## wurtzite AlN [P63mc], C on N's site next to C on N's site, charge +3, spin 1/2, about Cs symmetry, nucleus: Al with 3 N at 1.81 to 2.19 Å, 2 C at 1.93 to 2.24 Å and 2 Al at 2.61 Å, 2.24 Å from the atom with the most spin
PBEsol on HSE06 geometries results
remark: the sign means little, as η is near 1
quadrupole coupling constant C_Q(²⁷Al): -19.1 MHz